Computed values

We ran RPBE on N5 Ti4 (P-1) (slab: large) (remark: −0.14 eV on another face) and found that its RPBE adsorption energy difference E_ads(H) − E_ads(Cl) is 0.28 eV.